Simulation summary

Compound, Symmetry, Case, Functional, Remark, Result
monoclinic Co3 Ni1 Si2, "P2₁/m, no. 11", "(010) slab, 3.7 Å thick film", LDA, -, average nearest-neighbor distance 2.273 angstrom; slab thickness d between the centres of the outermost atoms 1.939 angstrom; shortest nearest-neighbor distance 2.232 angstrom
orthorhombic Fe2 Mn1 Ni3, "Pmmm, no. 47", "(110) slab, 8.1 Å thick film", GGA-PBEsol, -, average nearest-neighbor distance 2.413 angstrom; slab thickness d between the centres of the outermost atoms 6.529 angstrom; shortest nearest-neighbor distance 2.364 angstrom
monoclinic Hf2 S2 Se1 Te1, "Pm, no. 6", "2D sheet, 2 monolayers", PBE+D3(BJ), -, average nearest-neighbor distance 2.616 angstrom; thickness t measured between outermost atomic centres 9.482 angstrom; average spacing between adjacent layers 6.176 angstrom
Pb6S5Se, P-3m1, "(10-10) surface, 11.1 Å film", GGA-PBE, -, average nearest-neighbor distance 2.788 angstrom; slab thickness d between the centres of the outermost atoms 9.650 angstrom; shortest nearest-neighbor distance 2.674 angstrom
trigonal Cu1 Sc1 Te2, "P3m1, no. 156", "(112̄0) slab, 8.5 Å thick film", r²SCAN, -, average nearest-neighbor distance 2.617 angstrom; slab thickness d between the centres of the outermost atoms 6.792 angstrom; shortest nearest-neighbor distance 2.539 angstrom
trigonal Co1 Ir2, "P3̄m1, no. 164", "(0001) slab, 6.4 Å thick film", GGA-PBEsol, -, average nearest-neighbor distance 2.537 angstrom; slab thickness d between the centres of the outermost atoms 4.035 angstrom; shortest nearest-neighbor distance 2.537 angstrom
orthorhombic As1 Cu1 K2, "Cmcm, no. 63", "(010) slab, 7.6 Å thick film", GGA-PBE, -, average nearest-neighbor distance 2.742 angstrom; slab thickness d between the centres of the outermost atoms 7.212 angstrom; shortest nearest-neighbor distance 2.307 angstrom
Bi6 S1 Sb2 Se11, -, 2D sheet, GGA-PBEsol, -, average nearest-neighbor distance 2.811 angstrom; thickness t measured between outermost atomic centres 6.989 angstrom; length of lattice vector a 8.136 angstrom; unit cell dimension b 14.10 angstrom; mean nearest-neighbour (NN) distance of selenium for a coordination number of 3 2.894 angstrom; mean nearest-neighbour (NN) distance of sulfur for a coordination number of 3 2.702 angstrom
delta-titanium nitride, -, "(001) slab, 8.5 Å thick film", GGA-PBE, -, average nearest-neighbor distance 2.046 angstrom; slab thickness d between the centres of the outermost atoms 6.457 angstrom; shortest nearest-neighbor distance 1.973 angstrom
orthorhombic B2 Nb1 W1, "Amm2, no. 38", "(010) slab, 8.0 Å thick film", LDA, -, average nearest-neighbor distance 2.051 angstrom; slab thickness d between the centres of the outermost atoms 6.361 angstrom; shortest nearest-neighbor distance 1.764 angstrom
orthorhombic Ge1 Mo1 Si3 W1, "Amm2, no. 38", "(010) slab, 6.8 Å thick film", GGA-PBEsol, -, average nearest-neighbor distance 2.544 angstrom; slab thickness d between the centres of the outermost atoms 4.956 angstrom; shortest nearest-neighbor distance 2.474 angstrom
FeB-type TiSi, Pnma, "(100) surface, 9.6 Å film", LDA, -, average nearest-neighbor distance 2.422 angstrom; slab thickness d between the centres of the outermost atoms 8.003 angstrom; shortest nearest-neighbor distance 2.350 angstrom
germanium telluride, -, "slab model of the (112̄0) surface, ~8 Å thick, outermost Ge replaced by Pb", rev-vdW-DF2, -, average nearest-neighbor distance 2.948 angstrom; thickness t measured between outermost atomic centres 6.887 angstrom; nearest-neighbour separation between a substitutional atom and the host film 3.014 angstrom
orthorhombic iron disulfide, -, "(010) slab, 5.4 Å thick film", GGA-PBE, doubtful, average nearest-neighbor distance 2.176 angstrom; slab thickness d between the centres of the outermost atoms 4.094 angstrom; shortest nearest-neighbor distance 2.145 angstrom
monoclinic cadmium metastannate, "C2/m, no. 12", "(100) slab, 11.6 Å thick film", GGA-PBE, -, average nearest-neighbor distance 2.102 angstrom; slab thickness d between the centres of the outermost atoms 10.61 angstrom; shortest nearest-neighbor distance 2.019 angstrom
tetragonal BiOBr, P4/nmm, "sheet, 2 layers", r2SCAN+D3(BJ), -, average nearest-neighbor distance 2.607 angstrom; thickness t measured between outermost atomic centres 13.94 angstrom; average spacing between adjacent layers 8.268 angstrom
monoclinic hafnium titanate, "C2/m, no. 12", "(100) slab, 6.1 Å thick film", GGA-PBE, -, average nearest-neighbor distance 1.912 angstrom; slab thickness d between the centres of the outermost atoms 6.148 angstrom; shortest nearest-neighbor distance 1.827 angstrom
zinc-blende cadmium sulfide, -, "(110) slab, 12.6 Å thick film", GGA-PBE, -, average nearest-neighbor distance 2.515 angstrom; slab thickness d between the centres of the outermost atoms 10.77 angstrom; shortest nearest-neighbor distance 2.478 angstrom
hexagonal Ni2 S1 Se1, "P6̄m2, no. 187", "(112̄0) slab, 7.1 Å thick film", GGA-PBE, -, average nearest-neighbor distance 2.254 angstrom; slab thickness d between the centres of the outermost atoms 7.517 angstrom; shortest nearest-neighbor distance 2.209 angstrom
beta-Si3N4, P63/m, "(0001) surface, 5.9 Å film", GGA-PBE, -, average nearest-neighbor distance 1.669 angstrom; slab thickness d between the centres of the outermost atoms 4.850 angstrom; shortest nearest-neighbor distance 1.616 angstrom
In2NAs, P3m1, "(11-20) surface, 5.9 Å film", GGA-PBE, -, average nearest-neighbor distance 2.269 angstrom; slab thickness d between the centres of the outermost atoms 4.915 angstrom; shortest nearest-neighbor distance 2.099 angstrom
monoclinic Cu3 Pt1, "P2/m, no. 10", "(100) slab, 4.2 Å thick film", LDA, -, average nearest-neighbor distance 2.428 angstrom; slab thickness d between the centres of the outermost atoms 3.181 angstrom; shortest nearest-neighbor distance 2.403 angstrom
Pt2Mo-type MoNi₂, -, "(110) slab, 8.4 Å thick film", GGA-PBEsol, -, average nearest-neighbor distance 2.501 angstrom; slab thickness d between the centres of the outermost atoms 6.218 angstrom; shortest nearest-neighbor distance 2.487 angstrom
tetragonal C1 N2 Nb4, "I4̄m2, no. 119", "(100) slab, 6.6 Å thick film", GGA-PBEsol, -, average nearest-neighbor distance 2.106 angstrom; slab thickness d between the centres of the outermost atoms 4.713 angstrom; shortest nearest-neighbor distance 2.033 angstrom